Calculated properties

La3ZrN4 (space group Cmmm); r²SCAN; Zr–N nearest-neighbor distance 2.29 Å; La–N nearest-neighbor distance 2.56 Å
Sc3Au2 (space group P4/mbm); r²SCAN; Sc–Au nearest-neighbor distance 2.81 Å
Bi5Se8 (space group F-43m); r²SCAN+rVV10; Bi–Se nearest-neighbor distance 2.71 Å
Hf3Au4Al2 (space group C2/m); r²SCAN; Au–Al nearest-neighbor distance 2.55 Å; Hf–Au nearest-neighbor distance 2.94 Å; Hf–Al nearest-neighbor distance 2.97 Å
CaCuF4 (space group I41/a); r²SCAN; Cu–F nearest-neighbor distance 1.89 Å; Ca–F nearest-neighbor distance 2.29 Å
La4RhPt2 (space group C2/m); r²SCAN; La–Pt nearest-neighbor distance 2.91 Å; La–Rh nearest-neighbor distance 2.93 Å
Rb6O (space group P63/m); r²SCAN; Rb–O nearest-neighbor distance 2.70 Å; NN Rb–Rb separation 3.95 Å
Ni3Rh3Se8 (space group R-3m); r²SCAN; Ni–Se nearest-neighbor distance 2.29 Å; Rh–Se nearest-neighbor distance 2.47 Å
MgPd5Al (space group P4/mmm); r²SCAN; Pd–Al nearest-neighbor distance 2.49 Å; Mg–Pd nearest-neighbor distance 2.78 Å; NN Pd–Pd separation 2.78 Å
Cu2SbSe3 (space group C2/m); r²SCAN+rVV10; Cu–Se nearest-neighbor distance 2.38 Å; Sb–Se nearest-neighbor distance 2.69 Å
NpAm(PO4)2 (space group P-1); r²SCAN; P–O nearest-neighbor distance 1.53 Å; Np–O nearest-neighbor distance 2.42 Å; Am–O nearest-neighbor distance 2.43 Å
KTlZrS3 (space group P21/m); r²SCAN+rVV10; Zr–S nearest-neighbor distance 2.46 Å; Tl–S nearest-neighbor distance 2.96 Å; K–S nearest-neighbor distance 3.13 Å
KScGe2O6 (space group C2/c); r²SCAN; Ge–O nearest-neighbor distance 1.73 Å; Sc–O nearest-neighbor distance 2.05 Å; K–O nearest-neighbor distance 2.68 Å
C6H18B10O2 (space group P-1); r²SCAN+rVV10; C–H nearest-neighbor distance 1.09 Å; H–B nearest-neighbor distance 1.18 Å; C–O nearest-neighbor distance 1.21 Å; B–O nearest-neighbor distance 1.43 Å; NN C–C separation 1.50 Å
GdScH2Br4 (space group P-6m2); r²SCAN+rVV10; Gd–H nearest-neighbor distance 2.15 Å; Sc–H nearest-neighbor distance 2.15 Å; Sc–Br nearest-neighbor distance 2.81 Å; Gd–Br nearest-neighbor distance 2.91 Å
YRhBN (space group P4/nmm); r²SCAN; B–N nearest-neighbor distance 1.49 Å; Rh–B nearest-neighbor distance 2.18 Å; Y–N nearest-neighbor distance 2.28 Å
La4GaTe3 (space group P2/c); r²SCAN+rVV10; La–Ga nearest-neighbor distance 3.05 Å; La–Te nearest-neighbor distance 3.21 Å
MnAuTe4 (space group P2/m); r²SCAN+rVV10; Au–Te nearest-neighbor distance 2.70 Å; Mn–Te nearest-neighbor distance 2.80 Å; NN Te–Te separation 2.81 Å
SrYCu2 (space group P4/mmm); r²SCAN; NN Cu–Cu separation 2.79 Å; Y–Cu nearest-neighbor distance 2.91 Å; Sr–Cu nearest-neighbor distance 3.39 Å
MgZrZnGa (space group Pmmm); r²SCAN; Mg–Zn nearest-neighbor distance 2.87 Å; Zr–Ga nearest-neighbor distance 2.87 Å
(NH4)4(CO3)(HCO3)2·H2O (space group Fmm2); r²SCAN+rVV10; H–O nearest-neighbor distance 0.98 Å; H–N nearest-neighbor distance 1.03 Å; C–O nearest-neighbor distance 1.26 Å
K2NiRh3F12 (space group R-3m); r²SCAN+U; Rh–F nearest-neighbor distance 1.98 Å; Ni–F nearest-neighbor distance 1.99 Å; K–F nearest-neighbor distance 2.80 Å
ScGa5Al (space group P4/mmm); r²SCAN; Ga–Al nearest-neighbor distance 2.61 Å; NN Ga–Ga separation 2.77 Å; Sc–Ga nearest-neighbor distance 2.89 Å
La2Au6Sn (space group P-3m1); r²SCAN; Au–Sn nearest-neighbor distance 2.79 Å; La–Au nearest-neighbor distance 3.23 Å
C14H10Cl2N4 (space group C2/c); r²SCAN+rVV10; H–N nearest-neighbor distance 1.02 Å; C–H nearest-neighbor distance 1.08 Å; C–N nearest-neighbor distance 1.28 Å; NN C–C separation 1.39 Å; C–Cl nearest-neighbor distance 1.74 Å
RbTlGa2Cl8 (space group R-3); r²SCAN+rVV10; Ga–Cl nearest-neighbor distance 2.17 Å; Tl–Cl nearest-neighbor distance 3.30 Å; Rb–Cl nearest-neighbor distance 3.38 Å
sodium tetrathiovanadate (space group P-421c); r²SCAN; V–S nearest-neighbor distance 2.13 Å; Na–S nearest-neighbor distance 2.82 Å
TlAg2PdBr8 (space group P2/m); r²SCAN+rVV10; Pd–Br nearest-neighbor distance 2.54 Å; Tl–Br nearest-neighbor distance 2.72 Å; Ag–Br nearest-neighbor distance 2.73 Å
IrPtAl2 (space group P4/mmm); r²SCAN; Ir–Al nearest-neighbor distance 2.62 Å; Pt–Al nearest-neighbor distance 2.64 Å
ZnInAl (space group P21/m); r²SCAN; Zn–Al nearest-neighbor distance 2.52 Å; Zn–In nearest-neighbor distance 2.91 Å
Pd6InAl (space group P4/mmm); r²SCAN; Pd–Al nearest-neighbor distance 2.72 Å; NN Pd–Pd separation 2.72 Å; Pd–In nearest-neighbor distance 2.79 Å
LiZn4P3 (space group R-3m); r²SCAN; Zn–P nearest-neighbor distance 2.32 Å; Li–P nearest-neighbor distance 2.84 Å